Computed values

LuNiGe [Pnma] by r²SCAN → ⟨q_Bader⟩(Lu) 1.62 e, ⟨q_Bader⟩(Ni) -0.70 e, ⟨q_Bader⟩(Ge) -0.92 e
Na₂PdSnF₈ [P1̄] by r²SCAN → ⟨q_Bader⟩(Na) 0.92 e, ⟨q_Bader⟩(Pd) 1.16 e, ⟨q_Bader⟩(Sn) 2.83 e, ⟨q_Bader⟩(F) -0.73 e
RaFeRuO₆ [P312] by r2SCAN+U → ⟨q_Bader⟩(Ra) 1.75 e, ⟨q_Bader⟩(Fe) 1.97 e, ⟨q_Bader⟩(Ru) 2.14 e, ⟨q_Bader⟩(O) -0.98 e
Ba2Pd6Bi [C2/m] by r²SCAN → ⟨q_Bader⟩(Ba) 1.24 e, ⟨q_Bader⟩(Pd) -0.43 e, ⟨q_Bader⟩(Bi) 0.10 e